Calculated properties

DFT-r2SCAN run on trigonal ScAl2F9 (space group P-3m1, #164) finished: nearest neighbours (Al–F) = 1.79 Å, nearest neighbours (Sc–F) = 2.00 Å
r2SCAN+rVV10 run on monoclinic Cu2HgSiTe3Se (space group Cm, #8) finished: nearest neighbours (Si–Se) = 2.32 Å, nearest neighbours (Cu–Se) = 2.41 Å, nearest neighbours (Si–Te) = 2.54 Å, nearest neighbours (Hg–Se) = 2.77 Å
DFT-r2SCAN run on orthorhombic AgNbO3 (space group Cmcm, #63) finished: nearest neighbours (Nb–O) = 1.99 Å, nearest neighbours (Ag–O) = 2.41 Å
r2SCAN+U run on Sr2MnHfO6 (space group I4/m) finished: nearest neighbours (Mn–O) = 1.90 Å, nearest neighbours (Hf–O) = 2.06 Å, nearest neighbours (Sr–O) = 2.65 Å